First-principles data

According to r²SCAN+rVV10, Ba2ThO4 (Pbam) has a calculated band gap of 3.49 eV.
According to r2SCAN, Co3NiS4 (C2) has a maximum atomic magnetic moment μ_max of 2.12 Bohr magnetons, a magnetization of 0.08 T and an energy of the lowest non-ferromagnetic order relative to the ferromagnetic state of -88.9 meV per magnetic atom.
At the r2SCAN level, In7Au2Gd (I4/mmm) shows a magnetic moment per atom of 0.71 μB/atom.
At the HSE06 level, Ni3Cs2S4 (P63/mmc) shows a calculated minimum vertical gap between the valence and conduction bands of 2.73 eV.
According to r2SCAN, Sc2CoRh (Fm-3m) has a magnetic moment per atom of 0.00 μB/atom.
At the r2SCAN level, PdCu3O4 (P2/m) shows a magnetic moment per atom of 0.12 μB/atom.
According to HSE06, W2TeSeS2 (Pmn21) has a calculated band gap of 1.24 eV.
At the PBEsol, Reuss's bound at 300 K level, Li5Te2Br (P3m1) shows a bulk modulus in the Reuss approximation at 300 K calculated with the PBEsol functional of 20 GPa.
At the r2SCAN level, Ag2Se (Fm-3m) shows a volumetric mass density of 7.49 g/cm3, a signed distance to the hull of all other phases (positive above) of 39 meV/atom, a cohesive energy of 2.85 eV/atom and a DOS at EF of 0.02 per eV per atom. In the lab, Ag2Se (P212121) shows a density of 8 g/cm³ and a cohesive energy of 2.91 eV per atom (heats of formation).
At the r2SCAN level, Cu4KCl5 (I-4) shows a V/N of 22.4 Å3/atom.
According to r2SCAN, Co7Ge (P-6m2) has a volumetric mass density of 9.16 g/cm3, a cohesive energy of 4.58 eV/atom and a DOS at EF of 0.856 per eV per atom.
At the r2SCAN level, CrAgK2Cl6 (P-3m1) shows a μ_0M (r2SCAN) of 0.00 T.
At the rev-vdW-DF2 level, LiBaN (R-3m) shows a V/N of 20.7 Å3/atom.
According to PBE, NbW2Ni3B3 (Amm2) has a magnetic moment per atom of 0.00 μB/atom.
According to r2SCAN, Pt3CuO4 (Pm-3n) has a V/N of 11.5 Å3/atom.
At the r²SCAN+U, with Eu²⁺ and U = 5 eV level, HfEu2O4 (P21/c) shows an energy position of the first unoccupied 4f state from r²SCAN+U of 12.9 eV and a r2SCAN+U energy of the highest occupied 4f state of 2.3 eV.